Simulation summary

We ran hybrid DFT (HSE06) on Wᵢ in magnesium aluminum oxide spinel (Fd-3m) (remark: a lower state may be missing; spin-orbit coupling matters here, and is left out; less sure for a partly filled d or f shell; the host's gap may be too narrow; this method missed its lab check) and found that its ε(1−/2−) − E_v is 6.74 eV and its E_c − ε(1−/2−) is 0.44 eV.